First-principles data

* 4H-SiC (space group P63mc), Nb on C's site, 4H polytype, quasi-cubic (k) C site, charge +2, 1 unpaired electron, Nb relaxed off the site, no free-carrier scattering, averaged over directions: PBEsol (partly with r2SCAN force constants) + T-matrix and Boltzmann transport (remark: the same calculation in r2SCAN missed its lab check on dopants that give free carriers; the defect's scattering is probably a little low; leaves out scattering by the defect's spin or reorientation; from a small supercell, whose images affect the defect strongly) 300 K lattice thermal conductivity at a defect density of 1E17 cm-3 420 W/m·K, lattice thermal conductivity at 300 K for a defect concentration of 1 × 10¹⁸ cm⁻³ 385 W/m·K, phononic thermal conductivity at 300 K with 1 × 10¹⁹ defects per cubic centimetre 269 W/m·K, k$_{ph}$ (300 K, defect conc. 1e20 cm⁻³) 124 W/m·K
* zinc-blende aluminum phosphide (space group F$\bar{4}$3m), Ge$_\text{P}$, net charge -1 per defect, number density 1 x 10^20/cm^3, scattering by free charge carriers excluded: HSE06 (partly with r2SCAN force constants) + T-matrix and Boltzmann transport (remark: the same calculation in r2SCAN missed its lab check on dopants that give free carriers; the defect's scattering is probably a little low) lattice thermal conductivity (T = 300 K, boundary mean free path Λ$_{b}$ = 20 nm) 11.3 W/m·K, lattice thermal conductivity (T = 300 K, boundary mean free path Λ$_{b}$ = 100 nm) 23.0 W/m·K, lattice thermal conductivity (T = 300 K, boundary mean free path Λ$_{b}$ = 1000 nm) 39.6 W/m·K
* ZnInGaO4 (space group R3m), P on Zn's site, ordered model, charge +3, no free-carrier scattering, 1e20 defects/cm³, averaged over directions: HSE06 (partly with r2SCAN force constants) + T-matrix and Boltzmann transport (remark: the same calculation in r2SCAN missed its lab check on dopants that give free carriers; the real, disordered material conducts heat much less well) lattice thermal conductivity at 300 K with defect scattering from the mass difference only 24.4 W/m·K
* α-gallium oxide (space group R$\bar{3}$c), Na$_\text{Ga}$, net charge -2 per defect, number density 1 x 10^20/cm^3, scattering by free charge carriers excluded: r2SCAN + T-matrix and Boltzmann transport (remark: this method missed its lab check on dopants that give free carriers; the defect's scattering is probably a little low) phonon thermal conductivity normal to the c-axis at 300 K 14.9 W/m·K, lattice thermal conductivity along the c axis at 300 K 15.8 W/m·K
* zinc-blende gallium phosphide, Mg$_\text{i}$, net charge +2 per defect, number density 1 x 10^20/cm^3, scattering by free charge carriers excluded: r2SCAN + T-matrix and Boltzmann transport (remark: this method missed its lab check on dopants that give free carriers; the defect's scattering is probably a little low) lattice thermal conductivity (T = 300 K, boundary mean free path Λ$_{b}$ = 20 nm) 6.07 W/m·K, lattice thermal conductivity (T = 300 K, boundary mean free path Λ$_{b}$ = 100 nm) 13.7 W/m·K, lattice thermal conductivity (T = 300 K, boundary mean free path Λ$_{b}$ = 1000 nm) 32.2 W/m·K
* bixbyite indium oxide, Na$_\text{In}$, In site with C2 symmetry, neutral charge state, defect concentration 1 × 10²⁰ cm⁻³: PBEsol (partly with r2SCAN force constants) + T-matrix and Boltzmann transport (remark: the same calculation in r2SCAN missed its lab check) lattice thermal conductivity at 300 K with defect scattering from the mass difference only 12.3 W/m·K, lattice thermal conductivity κ$_{L}$ at 300 K including only the force-constant perturbation of the defect 9.91 W/m·K
* zinc-blende gallium arsenide (space group F$\bar{4}$3m), F$_\text{i}$, q = -1, without phonon-carrier scattering: r2SCAN + T-matrix and Boltzmann transport (remark: this method missed its lab check on dopants that give free carriers; the defect's scattering is probably a little low) 300 K lattice thermal conductivity at a defect density of 1E17 cm-3 42.5 W/m·K, lattice thermal conductivity at 300 K for a defect concentration of 1 × 10¹⁸ cm⁻³ 41.7 W/m·K, phononic thermal conductivity at 300 K with 1 × 10¹⁹ defects per cubic centimetre 37.6 W/m·K, k$_{ph}$ (300 K, defect conc. 1e20 cm⁻³) 24.1 W/m·K, phonon thermal conductivity at 300 K and a defect density of 1 × 10²¹ cm⁻³ 9.44 W/m·K
* zinc-blende aluminum arsenide (space group F$\bar{4}$3m), Si$_\text{As}$, net charge -1 per defect, number density 1 x 10^20/cm^3, scattering by free charge carriers excluded: r2SCAN + T-matrix and Boltzmann transport (remark: this method missed its lab check on dopants that give free carriers) lattice thermal conductivity at 300 K with defect scattering from the mass difference only 64.7 W/m·K
* cubic diamond (carbon), S$_\text{C}$, with 1 × 10²⁰ cm⁻³ of charge-neutral defects: r2SCAN + T-matrix and Boltzmann transport (remark: this method missed its lab check) lattice thermal conductivity (T = 300 K, boundary mean free path Λ$_{b}$ = 20 nm) 56.8 W/m·K, lattice thermal conductivity (T = 300 K, boundary mean free path Λ$_{b}$ = 100 nm) 132 W/m·K, lattice thermal conductivity (T = 300 K, boundary mean free path Λ$_{b}$ = 1000 nm) 227 W/m·K
* cubic aluminum antimonide: r2SCAN + Boltzmann transport (3- and 4-phonon scattering) (remark: only informally compared with measurements) isotopically pure lattice thermal conductivity at 300 K 66.4 W/m·K
* baddeleyite-type hafnium oxide, C$_\text{Hf}$, q = -4, C relaxed off-site to a vacancy–interstitial-like geometry, no electron–phonon scattering, defect density 1e20 cm⁻³, isotropic average: PBEsol (partly with r2SCAN force constants) + T-matrix and Boltzmann transport (remark: the same calculation in r2SCAN missed its lab check on dopants that give free carriers; the host's anharmonic force constants fit less well than usual) lattice thermal conductivity at 300 K with defect scattering from the mass difference only 12.2 W/m·K
* wurtzite beryllium oxide, Si$_\text{Be}$, direction-averaged, at a neutral defect density of 1e20 cm^-3: PBEsol (partly with r2SCAN force constants) + T-matrix and Boltzmann transport (remark: the same calculation in r2SCAN missed its lab check; rough, as a distortion around the defect is nearly unstable) lattice thermal conductivity (T = 300 K, boundary mean free path Λ$_{b}$ = 20 nm) 39.7 W/m·K, lattice thermal conductivity (T = 300 K, boundary mean free path Λ$_{b}$ = 100 nm) 74.8 W/m·K, lattice thermal conductivity (T = 300 K, boundary mean free path Λ$_{b}$ = 1000 nm) 102 W/m·K